## ordered Rb$_{0.25}$Li$_{0.75}$NO$_{3}$ (R32)
r2SCAN results
formation enthalpy: -0.99 eV/atom

## Ti$_{2}$AuZn$_{2}$ (P4/mbm)
r2SCAN results
G-modulus: 69.7 GPa
Young modulus: 176 GPa
Poisson's ratio σ: 0.27
D$_{calc}$: 8.93 g/cc
K: 123 GPa
universal elastic anisotropy index: 1.6

## Sc$_{2}$Sb (P4/nmm)
r2SCAN results
Sc–Sb nearest-neighbor distance: 2.94 Å
closest Sc–Sc contact distance: 2.98 Å

## double perovskite Sr$_{2}$NiReO$_{6}$
r²SCAN+U results
interband ε$_{2}$ at 3 eV: 0.79
interband ε$_{2}$ at 5 eV: 3.2

## Rb$_{2}$FeCl$_{4}$ (I4/mmm)
r²SCAN+U+rVV10 results
average spin moment per Fe atom including induced moments: 4 Bohr magnetons

## C$_{4}$H$_{14}$CdCl$_{4}$N$_{2}$ (P2$_{1}$/c)
r²SCAN+rVV10 results
C 2p electron count per atom (filled states): 3.0
VBM-referenced center of mass of the occupied C 2p partial DOS: -4.23 eV
Cl 3p electron count per atom (filled states): 5.7
VBM-referenced center of mass of the occupied Cl 3p partial DOS: -1.05 eV

## ZrRh (Cmcm)
r2SCAN results
avg. Im ε$_{inter}$ for λ from 800 to 2500 nm: 29

## Sr$_{2}$MgIr$_{3}$Ga$_{4}$ (P$\bar{4}$m2)
r2SCAN results
G-modulus: 28.6 GPa
Young modulus: 78.3 GPa
Poisson's ratio σ: 0.37
D$_{calc}$: 8.86 g/cc
K: 99.2 GPa
universal elastic anisotropy index: 0.64